{"compound": "LiRe2O6", "space_group": "P42/mnm, #136", "method": "r2SCAN", "atomic volume [Å3/atom]": 10.1}
{"compound": "MnCoSi2", "space_group": "P21, #4", "method": "r2SCAN", "density ρ [g/cm³]": 6.35, "decomposition energy ΔEd (compound minus competing phases) [meV per atom]": 53, "atomization energy per atom [eV per atom]": 4.67, "total density of states (TDOS) at EF [per eV per atom]": 0.30}
{"compound": "rhombohedral CH3NH3GeCl3", "method": "r2SCAN", "atomic volume [Å3/atom]": 15.2}
{"compound": "CsCaCl3", "space_group": "Cmcm, #63", "method": "r²SCAN+rVV10", "computed band-gap energy [eV]": 5.63}
{"compound": "Bi2MnSe4", "space_group": "C2/m", "method": "r²SCAN+rVV10", "total magnetic moment per atom [Bohr magnetons per atom]": 0.00}
{"compound": "KScV3O5", "space_group": "R3m, #160", "method": "r²SCAN+U", "remark": "the magnetic order is undecided", "total magnetic moment per atom [Bohr magnetons per atom]": 0.25}
{"compound": "LiSrP", "space_group": "Pnma, #62", "method": "r2SCAN", "density ρ [g/cm³]": 3.21, "decomposition energy ΔEd (compound minus competing phases) [meV per atom]": 6, "atomization energy per atom [eV per atom]": 3.40}
{"compound": "K3AgCu2O6", "space_group": "P-1", "method": "r²SCAN+rVV10", "atomic volume [Å3/atom]": 14.2}